h-BN [P63/mmc], +1% uniaxial strain along [1-100] / rev-vdW-DF2 (remark: doubtful) / hole conductivity effective mass (directional harmonic mean) 0.946 m_0
tetragonal Ga2PAs [P-4m2, No. 115] / DFT (r2SCAN) / hole conductivity effective mass (directional harmonic mean) 0.178 m_0
trigonal GaAlBN3 [P3m1, No. 156], at 2.5 gigapascals / DFT-PBE / hole conductivity effective mass (directional harmonic mean) 0.581 m_0
rutile ZnF2 [P42/mnm] / DFT-PBE (remark: doubtful) / hole conductivity effective mass (directional harmonic mean) 3.362 m_0
trigonal AlBN2 [P3m1, No. 156], -1% (0001) biaxial strain / DFT-PBEsol / hole conductivity effective mass (directional harmonic mean) 0.852 m_0 / strain energy per atom 3.059 meV atom⁻¹ / average in-plane normal stress (+ tensile, − compressive) -5.824 GPa
cubic GeC7 [P-43m, No. 215], +0.5% (001) biaxial strain / GFN1-xTB (tight binding) / hole conductivity effective mass (directional harmonic mean) 0.464 m_0 / strain energy per atom 0.850 meV atom⁻¹ / average in-plane normal stress (+ tensile, − compressive) 3.798 GPa
demicheleite-(Br) (BiSBr) [Pnma], +2.4% uniaxial strain along [001] / PBE+D3(BJ) (remark: doubtful) / hole conductivity effective mass (directional harmonic mean) 1.050 m_0
tetragonal InGa2N3 [I-4m2, No. 119], uniaxially strained by -1% along [001] / DFT-PBE / hole conductivity effective mass (directional harmonic mean) 0.177 m_0 / strain energy per atom 0.578 meV atom⁻¹ / applied uniaxial stress (σ > 0 for tension) -1.246 GPa
alpha-quartz SiO2, -1.5% (0001) biaxial strain / DFT-PBE (remark: doubtful) / hole conductivity effective mass (directional harmonic mean) 3.442 m_0
cubic BaF2 [Fm-3m] / rev-vdW-DF2 (remark: doubtful) / hole conductivity effective mass (directional harmonic mean) 3.768 m_0
cubic Na3LiBr4 [P-43m, No. 215] / MS2 (remark: doubtful) / hole conductivity effective mass (directional harmonic mean) 1.868 m_0
trigonal Ca2NF [P-3m1, No. 164] / DFT-PBE (remark: doubtful) / hole conductivity effective mass (directional harmonic mean) 1.338 m_0
rhombohedral LiLa2FeO6 [R-3, No. 148], +2.4% biaxial strain parallel to (0001), zero out-of-plane strain / DFT-PBEsol / hole conductivity effective mass (directional harmonic mean) 1.167 m_0 / maximum spin magnetic moment on a single atom 2.311 Bohr magnetons / strain energy per atom 9.860 meV atom⁻¹ / average in-plane normal stress (+ tensile, − compressive) 6.110 GPa
GeSiS4 [I-4] / LAK / hole conductivity effective mass (directional harmonic mean) 1.361 m_0
15R-ZnS [R3m, No. 160], -3% biaxial strain parallel to (0001), zero out-of-plane strain / DFT (LDA) / hole conductivity effective mass (directional harmonic mean) 0.387 m_0 [experimental value: unstrained ZnS (phase not stated): hole mass = 0.58 m_e]
tetragonal HgBr [I4/mmm, No. 139], uniaxially strained by -1.6% along [100] / r²SCAN+D3(BJ) / hole conductivity effective mass (directional harmonic mean) 0.715 m_0 / strain energy per atom 0.041 meV atom⁻¹ / applied uniaxial stress (σ > 0 for tension) -0.021 GPa